The Pd interstitial in baddeleyite-type HfO2 was studied in r2SCAN with HSE06 band edges (remark: a lower state may be missing; a charge may not be stable; such peaks were too low in GaN), where its E_em (radiative h⁺ capture, initial charge +1) equals 1.63 eV.
B substituting for Hf in triclinic ordered Hf0.5Zr0.5O2 (space group P-1) (atomically ordered alloy) was studied in r2SCAN with HSE06 band edges + a polaron self-interaction correction (remark: such peaks were too low in GaN; this method missed its lab check on levels), where its luminescence band maximum for radiative capture of an electron by the defect with charge 0 equals 3.00 eV.
The P interstitial in CdI2-type HfS2 was studied in r2SCAN+rVV10 with HSE06 band edges (remark: a lower state may be missing; such peaks were too low in GaN), where its E_em (radiative h⁺ capture, initial charge -1) equals 0.59 eV.
Ca on Pb's site in PbZrO3 (space group Pbam) (on the 4h site with 8 O neighbours at a mean 2.73 Å) was studied in r2SCAN with HSE06 band edges (remark: may be too deep; such peaks were too low in GaN), where its E_em (radiative h⁺ capture, initial charge -2) equals 2.46 eV.